First-principles data

Crystal  Space group  Case  Method  Remark  Result  experiment
cubic diamond (carbon)  -  complex of interstitial C and interstitial C, charge +1, C2h symmetry, local vibrational mode: the 3rd highest of 5 found about its light atoms, shared by the defect's C and C  DFT (r2SCAN)  the defect has a further local mode, which wasn't calculated  isotope shift of the harmonic wavenumber (¹³C in place of ¹²C at both of the defect's C) -49.1 cm-1  -
SiO2 on 4H-SiC(0001) and (000-1) (model 3)  -  C atom (bonded to 1 F at 1.43 Å and 3 Si at 1.88 to 1.90 Å; bonded to the added F; 0.8 Å into the 4H-SiC from the interface at the C face (000-1) of 4H-SiC) at a C dangling bond (backed by three Si) with added F (charge -2; 0.1 Å into the 4H-SiC from the interface at the C face (000-1) of 4H-SiC) in a stack  PBEsol ΔSCF on HSE06 geometries  atoms' shifts narrowly missed their lab check; one small model of the interface  core-level C 1s binding-energy shift (relative to the mean line inside the 4H-SiC without the defect) 1.08 eV; initial-state part of the C 1s shift (relative to the mean line inside the 4H-SiC without the defect) 0.73 eV; final-state (screening) part of the C 1s shift (relative to the mean line inside the 4H-SiC without the defect) 0.35 eV  -
Br-transfer step from adsorbed MoOBr3 to the Mo(110) surface, MoOBr3* → MoOBr2* + Br*  -  -  harmonic transition-state theory on RPBE//rev-vdW-DF2  further bonds break past the saddle  log10 of the forward rate constant in s⁻¹ (200 °C) 11.7; log10 of the forward rate constant in s⁻¹ (300 °C) 11.8; log10 of the forward rate constant in s⁻¹ (400 °C) 11.9; log10 of the backward rate constant in s⁻¹ (300 °C, per site at unit coverages) 10.2  -
amorphous hydrogenated silicon carbonitride (a-SiCN:H) containing 21 at.% hydrogen (Si46N32C26H28 model)  -  reaction Si-N + NH3 → Si-NH2 + H-N of one molecule with one Si-N bond, a single 1.81 Å bond taken as typical, Si under attack has 3 Si–N and 1 Si–C bonds, leaving N bridges 3 Si with angles of 113° and 121° to the attacked bond  r2SCAN+rVV10  the glass is a bond-switching model; other bonds change too; this glass's gap and easiest reactions may be those of defects; rough, as the saddle's unstable mode wasn't resolved; the search may have missed a lower form  zero-point correction to the transition-state energy (relative to the free gas and the empty glass) 0.10 eV  -
6-atom tungsten nucleus on the clean α-Al2O3(0001) surface  -  most stable configuration found, no reaction with the surface  DFT (PBEsol)  the same calculation in r2SCAN+rVV10 missed its lab check  binding energy per atom against isolated adatoms (positive if bound) 3.70 eV; energy to detach one atom as an isolated adatom 4.66 eV; energy per atom relative to the bulk metal 2.90 eV; binding energy per atom against free atoms (positive if bound) 6.24 eV; energy to split into adsorbed clusters of 4 and 2 atoms 5.24 eV; energy to split into adsorbed clusters of 3 and 3 atoms 4.97 eV  -
CHCHC* → CHC* + CH* on Rh(211)  -  -  RPBE//rev-vdW-DF2  -  activation barrier from the adsorbed reactant 1.25 eV  -
CoSi (cobalt monosilicide)  P213  (301) surface, outer planes as cut: Si/Si/Si2/Co at depths of 0.0/0.1/0.3/0.6 Å  rev-vdW-DF2  not checked against measurements  work function 4.87 eV  CoSi (P213): work function = 4.87 eV (polycrystal)
isolated neutral Be–I diatomic system  -  lowest-lying state found, classical elastic scattering, repulsive part of the interaction, vs. relative kinetic energy  scalar-relativistic ωB97M-V  not checked against measurements; the basis may hold a barely bound electron too tightly  momentum-transfer cross section (at 3000 eV) 0.256 Å²  -
substitutional silicon at the Zr site in the 180° polarization domain wall lying on (010) in Pca2_1 ZrO2  -  tetragonal motif maintained across the boundary, polar layers not offset, defect with charge 0 at (0, 0, 0) in the paraelectric parent cell, 54 Å² of boundary per defect  LDA on r2SCAN+rVV10 geometries  not checked against measurements; the defect partly reverses its neighbours; the wall slides freely from some places; the wall is held partway through a step, so it depends on the defects' spacing  binding energy to the wall (positive if they attract) 0.846 eV  -
Cu (copper)  Fm-3m  interstitial Cu, two Cu atoms sharing one Cu site, pair axis roughly ∥ ⟨100⟩  DFT (r2SCAN)  -  relaxation volume (108-site supercell) 21.7 Å³; vibrational formation entropy 10.2 k_B; Bader charge of the interstitial Cu atom -0.12 e  -
amorphous multicomponent oxide with In, Ga and Zn cations in a mole ratio of 2:1:1  -  O atom (bonded to 1 Ga and 2 Zn; 3.19 Å from the defect) at interstitial H (charge +1; as a hydroxyl; nearest metals Zn at 2.2 Å, Ga at 2.4 Å, Zn at 2.4 Å, In at 2.6 Å and In at 2.8 Å)  DFT (r2SCAN)  such values missed their lab check; a learned potential made the glass; the sign means little, as η is near 1  quadrupole coupling C_Q of ¹⁷O 4.49 MHz; field-gradient asymmetry η 0.91  -
initially clean monoclinic ZrO2(-111) with 1.5 × 10¹⁴ O atoms per cm² replaced, each by 2 Cl atoms  -  periodic surface cell, 1.33 nm² in area  r2SCAN+rVV10  from a provisional projection  mean ICOHP of the intact back bonds to O before the modification (surface Zr bonded to 1 Cl of the added atoms) -3.97 eV; mean ICOHP of the intact back bonds to O after the modification (surface Zr bonded to 1 Cl of the added atoms) -4.03 eV  -
Si vacancy near the interface of HfO2/SiO2 on Si0.75Ge0.25(001) strained to Si  -  1.7 Å into the Si0.75Ge0.25 from interface 1, the upper (001) face of Si0.75Ge0.25 against SiO2, at a site bonded to 1 Ge + 3 Si, Fermi level at the VBM of Si0.75Ge0.25, against Si  hybrid DFT (HSE06)  one site in one model; a nearby site is lower; a lower state of another sort isn't counted; includes a wider rearrangement of the stack; not converged with the cell's size; not checked against measurements  formation energy (charge -2) 4.57 eV  -
Ti5Si3 (pentatitanium trisilicide)  P63/mcm  V_Ti-V_Si divacancy  PBEsol + transition-state theory with r2SCAN vibrations  the same calculation in r2SCAN missed its lab check on diffusion in compounds  log10 of the defect's own diffusion coefficient in cm²/s at 300 °C (along c) -11.1  -
clean monoclinic HfO2(-111)  -  ordered monolayer of the thiol C4H10S (R-SH → RS* + H*, R = butyl, H* on a surface anion), molecules packed at 4.58 per nm², 2 to a cell  rev-vdW-DF2  this kind of calculation missed its lab check; protons moved, so the layer isn't quite the equation's product  monolayer thickness (from the uncoated surface's top atom to the molecules', not counting H) 5.6 Å  -
the gas-phase protolysis Ru(EtCp)(dmpd) + HI → Ru(EtCp)I + Hdmpd  -  Hdmpd: 2,4-dimethyl-1,3-pentadiene, dmpd: 2,4-dimethylpentadienyl  PBE0-D3(BJ)//ωB97X-D3(BJ)  the same calculation in ωB97M-V missed its lab check on activation energies; a far lower saddle may exist  transition-state enthalpy at 298 K (relative to the separated reactants, singlet path, step 2 of 2) 6.7 kJ/mol  -
adsorbed C atom on NiSi(111) with mixed Ni–Si termination  -  axes b < a < c, 1.3 C atoms/nm², most stable site  rev-vdW-DF2  -  height of C above the clean surface's top atoms 0.32 Å; distance from C to the nearest Si 1.84 Å; distance from C to the nearest Ni 2.16 Å; Bader charge of C -2.10 e  -
bilayer H-MoTe2 at 0° twist with one layer sliding from the AbA BcB to the AbA CaC configuration  -  -4% in-plane biaxial strain, sites labeled bottom to top, uppercase for anions and lowercase for cations  DFT-LDA  not checked against measurements  energy of a shear domain wall (Frenkel-Kontorova model) 1.091 eV/nm; energy of a tensile domain wall (Frenkel-Kontorova model) 1.716 eV/nm; width of a tensile domain wall (Frenkel-Kontorova model) 6.10 nm  -
[Co(CH3S)(H2O)5]⁺(aq)  -  octahedral, quartet, ligand bound by 1 thiol S; ligand, in any protonation state: methanethiolate  B3LYP-D4/C-PCM with no outer waters  -  bond length from Co to the ligand's thiol S 2.301 Å; shortest bond length from Co to water 2.185 Å; longest bond length from Co to water 2.200 Å  -
dissociation of C6H5NO2 into H⁺ and C6H4NO2⁻ in aqueous solution  -  ligand, in any protonation state: picolinate  ωB97M-V/SMD//B3LYP-D4 with 12 explicit outer waters  the method's mean absolute error on like measurements is 1.1 log units  pKa at 25 °C 5.2; standard Gibbs energy of reaction at 25 °C 29.5 kJ/mol  -
the gas-phase protolysis SiH(CH3)3 + CH3OH → Si(CH3)3(OCH3) + H2  -  -  ωB97M-V//ωB97X-D3(BJ)  this method missed its lab check on activation energies  activation enthalpy at 298 K (from separated reactants, singlet path) 137.1 kJ/mol  -
diamond-cubic Ge  Fd-3m  N on Ge's site, net spin 0 μB at charge +1 and 1 μB at charge 0  HISS  such values missed their lab check  emission width at 0 K (electron capture at charge +1) 0.06 eV; emission width at 0 K (hole capture at charge 0) 0.06 eV  -
amorphous multicomponent oxide with In, Ga and Zn cations in a mole ratio of 1:3:2  -  O atom (neighbours Ga at 1.82 Å (which has 4 O), Zn at 1.89 Å (4 O), Zn at 1.90 Å (4 O); 2.8 Å from the defect) at an O vacancy (charge +1; the missing O was bonded to 2 Ga and 2 Zn; nearest metals Zn at 1.6 Å, Ga at 1.8 Å, Ga at 2.3 Å, Zn at 2.4 Å and Ga at 3.4 Å)  LAK on r2SCAN geometries  not checked against measurements; a learned potential made the glass; this form is never the stable one in HSE06  isotropic ¹⁷O hyperfine coupling -41.9 MHz; principal ¹⁷O hyperfine value (smallest in size) -31.1 MHz; principal ¹⁷O hyperfine value (middle in size) -31.3 MHz; principal ¹⁷O hyperfine value (largest in size) -63.2 MHz  -
wurtzite GaN with Sc on 41.7% of the cation sites  -  (0001) film at 0% biaxial strain, one quasi-random Ga28Sc20N48 cell, lowest unconstrained path found for polarization reversal in 48 formula units  HSE06 on r2SCAN+rVV10 geometries  not checked against measurements  switching barrier 67.9 meV per formula unit  -
bare a-InGaZnO4  -  surface Zn atom (bonded to 3 O, and to Cl of the adsorbate; 1.7 Å below the adsorbate-free surface's top heavy atom) beside reacted BCl3 (split into BCl2 (on O and Zn) and Cl (on Ga)), coverage 0.86 × 10¹⁴ cm⁻²  r2SCAN ΔSCF on r2SCAN+rVV10 geometries  its lab check passed, but had no case like this; one small patch, and a learned potential made the glass; its calibration, in a metal, may not carry over; other products may be lower  core-level Zn 2p3/2 binding energy (from the vacuum level of the adsorbate-free surface, calibrated to one measured line) 1027.68 eV  -
gas-phase reaction GaCl2(OMe) → GaCl(OMe) + Cl  -  -  r2SCAN-D4//PBE0-D3(BJ)  not checked against measurements  bond dissociation enthalpy at 298 K 402.8 kJ/mol  -
Pt2Mo  Immm  r²SCAN geometry, a < b < c setting  PBEsol + Boltzmann transport with a constant relaxation time  the same calculation in r2SCAN missed its lab check on Hall coefficients for a constant mean free path; the lattice has imaginary phonons at 295 K in one or more functionals; so anisotropic that a polycrystal's value can lie far from the mean  ordinary weak-field Hall coefficient at 295 K (negative if electron-like) (field along a) 4.07 ×10⁻¹⁰ m³/C; ordinary weak-field Hall coefficient at 295 K (negative if electron-like) (field along b) 0.978 ×10⁻¹⁰ m³/C; ordinary weak-field Hall coefficient at 295 K (negative if electron-like) (field along c) 1.84 ×10⁻¹⁰ m³/C; ordinary weak-field Hall coefficient at 295 K (negative if electron-like) (averaged over directions) 2.30 ×10⁻¹⁰ m³/C  -
tetragonal tin monoxide  -  C replacing O  r2SCAN+rVV10 with HSE06 band edges  a further charge may be stable; this method missed its lab check  highest stable charge 0.00 e  -
Si–O cleavage reaction of Si(OH)3-OH with H2F3⁻ (solvent: water)  -  microsolvated by 3 extra waters, 1 mol/L etchant, associative route  r2SCAN-D4/SMD//B3LYP-D4  this method missed its lab check  Gibbs energy of the reactant complex relative to the separated reactants (25 °C) -1.4 kJ/mol; Gibbs energy of the first transition state relative to the separated reactants (Si-F forms and H transfer, 25 °C) 45.2 kJ/mol; Gibbs energy of the intermediate relative to the separated reactants (adduct, 25 °C) 11.0 kJ/mol; Gibbs energy of the second transition state relative to the separated reactants (Si-O breaks, 25 °C) 19.3 kJ/mol; Gibbs energy of the product complex relative to the separated reactants (25 °C) -19.0 kJ/mol  -
SiC (silicon carbide)  P63mc  interstitial H at the (5,3) triple Shockley stacking fault on the (0001) plane, 4H polytype, Zhdanov notation read towards the Si face, charge state +1  PBEsol on rescaled r2SCAN geometries (VASP)  not checked against measurements; a relaxation didn't converge; uncertain by about 0.01 eV from the potential step across the fault  segregation energy (on the lowest site in or beside the fault, negative if bound, from the side of the polar fault on which the guest's energy is lower) 0.067 eV  -
interstitial hydrogen near the interfaces of Si3N4 with the two polar faces of GaN  -  2.5 Å deep in a-Si3N4 from interface 2 with the (000-1) N face of GaN, coordination 1 N (q = +1), 1 Si (q = -1)  DFT (r2SCAN)  one site in one model; one charge is only metastable; its depth differs with its charge; the same calculation in HSE06 missed its lab check  transition level above valence band of GaN (+1/-1) 2.72 eV  -
Si (silicon)  -  Ge–vacancy pair, charge +1, spin 1/2, about Cs symmetry, nucleus: Si with 3 Si at 2.34 to 2.37 Å and 1 Ge at 2.40 Å, 5.99 Å from the atom with the most spin  hybrid DFT (HSE06)  sensitive to the k-mesh; the isotropic part lacks core polarization  isotropic ²⁹Si hyperfine coupling a -14.1 MHz; axial ²⁹Si hyperfine coupling b (A∥ = a + 2b) -3.82 MHz  -